Ba5Mg in C2/m, (100) surface, 13.6 Å film by DFT-r2SCAN → workfunction 2.37 eV
CaIn<sub>4</sub>MgNi<sub>2</sub>(010) slab in Amm2, 6.3 Å slab by r2SCAN+rVV10 → workfunction 3.90 eV
BaLaAu2Sn2 in P-3m1, (11-20) surface, 7.2 Å film by DFT-HSE06 → workfunction 3.67 eV
AlRh<sub>2</sub>Sc<sub>3</sub>(110) slab in P4/mmm, 6.8 Å slab by HISS → workfunction 4.02 eV
Ag<sub>2</sub>Mg<sub>3</sub>Rh(110) slab in P4/mmm, 11.2 Å slab by r2SCAN+SOC → workfunction 4.03 eV
ordered Sr<sub>0.375</sub>Ca<sub>0.625</sub>(11-20) slab in R-3m, 6.0 Å slab by DFT-PBEsol → workfunction 2.74 eV
YNi2Cu4 in I4/mmm, (101) surface, 11.3 Å film by DFT-PBEsol → workfunction 4.70 eV
ZnMn2C (11-20) surface in #166, film thickness 7.0 Å by DFT-PBEsol → workfunction 4.11 eV
AuCs<sub>2</sub>O<sub>4</sub>Pd(010) slab in Amm2, 10.4 Å slab by DFT-PBEsol → workfunction 3.56 eV
AuIn<sub>4</sub>Rh, (101) surface slab, slab thickness ca. 7 Å, Miller indices {111} in the underlying cubic lattice, Tl substitution at the outermost In positions by DFT-r2SCAN → workfunction 4.01 eV
C<sub>2</sub>GaGeV<sub>4</sub>(11-20) slab in P-6m2, 4.4 Å slab by HSE12 → workfunction 3.83 eV
PtSnY(10-10) slab in P-62m, 19.3 Å slab by DFT (LDA) → workfunction 3.62 eV
AgZn<sub>4</sub>(001) slab in Immm, 20.4 Å slab by OFR2 → workfunction 4.04 eV
TaPd3 in Pmmn, (100) surface, 6.8 Å film by rMS-RPBEl → workfunction 4.62 eV
Al<sub>5</sub>Co<sub>6</sub>Ta(010) slab in Cmmm, 18.3 Å slab by BEEF-vdW (remark: doubtful) → workfunction 5.07 eV
Au<sub>4</sub>BiPd<sub>4</sub>, (100) surface slab, ~9 Å thick, indexed on the ordered crystal's axes, outermost Au replaced by Cu by HISS → workfunction 4.38 eV
NbRu3Ge2 in P4/mmm, (101) surface, 5.7 Å film by DFT-PBEsol → workfunction 4.49 eV
Hf<sub>3</sub>Si<sub>2</sub>(100) slab in P4/mbm, 14.0 Å slab by DFT-HSE06 → workfunction 3.86 eV
Pt2NiAg, (11-20) film, about 8 Å thick, with Zn for the outermost Ag by DFT-r2SCAN (remark: doubtful) → workfunction 4.66 eV
MoV(010) slab in Pmmn, 13.0 Å slab by DFT-PBEsol → workfunction 4.73 eV
IrNi in I41/amd, (100) surface, 3.6 Å film by DFT-PBEsol → workfunction 5.41 eV
NpOSe(100) slab in P4/nmm, 7.6 Å slab by DFT-PBEsol (remark: doubtful) → workfunction 4.55 eV
BRu<sub>3</sub>(110) slab in Cmcm, 13.3 Å slab by DFT-r2SCAN → workfunction 4.39 eV
Mn4RhCo3 in I4/mmm, (100) surface, 6.1 Å film by DFT-r2SCAN → workfunction 4.32 eV